DFT results

1. RbAgO2 (Cmcm): r2SCAN average volume per atom 21.2 Å³ per atom
2. Ir2HfIn (I4/mmm): r2SCAN lightness (L*) 75, CIE a* 5, b* (CIELAB color) -1, C* 5
3. Pd4As3Se5 (R3): r2SCAN Fermi-level DOS projected onto Pd 4d orbitals (per eV per Pd atom) 0.46, Fermi-level DOS projected onto As 4s orbitals (per eV per As atom) 0.093, Fermi-level DOS projected onto As 4p orbitals (per eV per As atom) 0.28, Fermi-level DOS projected onto Se 4p orbitals (per eV per Se atom) 0.41
4. HfCoGe (Pnma): r2SCAN n(Hf 5d) per atom summed over filled states 3.1, mean energy of the filled hafnium 5d states measured from the Fermi level -2.73 eV, n(Co 3d) per atom summed over filled states 7.9, mean energy of the filled cobalt 3d states measured from the Fermi level -2.03 eV, n(Ge 4s) per atom summed over filled states 1.3, mean energy of the filled germanium 4s states measured from the Fermi level -9.70 eV
5. KCaPSe4 (P21/m): r2SCAN+rVV10 shifted to the HSE06 gap n (λ = 589 nm, E at 35° to c) 2.30, refractive index along the b axis at 589 nm 2.41, index of refraction at 589 nm along a principal axis tilted 17° from a 2.42
6. Fe2P2O7 (P-1): HSE06 calculated band-gap energy 4.20 eV
7. YMoGe (Pnma): r2SCAN average interband contribution to Im(ε) in the 800–2500 nm range 25
8. Y2Be2FeSi2O10 (P2_1/c): r2SCAN+U shear modulus 92.1 GPa, elastic modulus (E) 231 GPa, negative ratio of transverse to axial strain 0.26, calculated density 4.39 g/cm^3, bulk modulus of elasticity 156 GPa, universal anisotropic index 0.10; vs experiment: density 4.4 g/cm³ (gadolinite, monoclinic, natural mineral)
9. Sr5PdP (P2_1/m): r2SCAN+rVV10 elastic constant C11 29.7 GPa, elastic constant C12 9.1 GPa, elastic constant C13 11.4 GPa, elastic constant C22 47.2 GPa, elastic constant C23 12.4 GPa, elastic constant C33 21.8 GPa
10. LiTaO3 (P-1): r2SCAN shifted to the HSE06 gap refractive index for 589 nm light polarised at an angle of 24° to the b-axis 1.86, index of refraction at 589 nm along a principal axis tilted 25° from a 1.97, n (λ = 589 nm, E at 4° to c) 1.99
11. Ag2PSe4 (Cmcm): r2SCAN worst-axis ρ_0λ 79.6 ×10⁻¹⁶ Ω m²
12. YPd2Au3 (Imm2): r2SCAN density of states at the Fermi level 0.21 per eV per atom
13. MnCo6In5 (Cmmm): r2SCAN density of states at the Fermi level 0.49 per eV per atom
14. Sc2Zr4In3 (C2/m): r2SCAN ħω_p 1.46 eV, RMS Fermi velocity 1.60 ×10⁵ m/s, ρ_0λ product 39.9 ×10⁻¹⁶ Ω m², min. plasma freq. 1.40 eV, maximum plasma energy ħω_p 1.50 eV, best-axis ρλ 38.3 ×10⁻¹⁶ Ω m²
15. Ca2MgAu4Si3 (P-4m2): r2SCAN Re ε_r at 633 nm wavelength -3.4, imaginary relative permittivity (2nk) at 633 nm 11
16. CaIn4 (Imma): r2SCAN (remark: metallic, and in good metals electrons carry most of the heat) ratio of bulk modulus to shear modulus 4.49, v_l 2.93 km s⁻¹, transverse wave speed c_T 1.22 km s⁻¹, average speed of sound 1.37 km s⁻¹, θ_D 138 K, lower limit of lattice thermal conductivity 0.34 W m⁻¹ K⁻¹
17. PbSnBr4 (P2/m): r2SCAN+rVV10 calculated band-gap energy 2.24 eV
18. CeOs4B4 (P4_2/n): r2SCAN average volume per atom 12.7 Å³ per atom
19. RbGd2AgS4 (Cmcm): r2SCAN+rVV10 band center ε_4f − E_VBM of occupied Gd states -4.65 eV, n(S 3p) per atom summed over filled states 4.8, band center ε_3p − E_VBM of occupied S states -2.28 eV
20. CsCdPuCl6 (Imma): r2SCAN+U Pu magnetic moment 4.72 Bohr magnetons
21. C14H14MnN10 (P2_1/c): r2SCAN+rVV10 electron effective mass along [010] 2.2 m₀, effective electron mass at 4° to the ab-plane normal 2.6 m₀, electron effective mass m_e* at 4° from a 8.1 m₀
22. Si (Cm): r2SCAN electron effective mass 0.55 m₀; vs experiment: Si (phase not stated): electron mass 0.19 m_e (light electrons (smaller of two masses))
23. PtCu15Au4 (P4/mmm): r2SCAN average volume per atom 12.9 Å³ per atom
24. MgSc8S4 (I4/m): r2SCAN shear modulus 38.7 GPa, elastic modulus (E) 98.3 GPa, negative ratio of transverse to axial strain 0.27, calculated density 3.11 g/cm^3, bulk modulus of elasticity 70.9 GPa, universal anisotropic index 1.2